Compound, Functional, Binding energy [eV]
3-fold coordinated nitrogen atom in a 6 nm HfO₂ dielectric with a 1.28 nm SiO₂ underlayer, HSE06, 0.000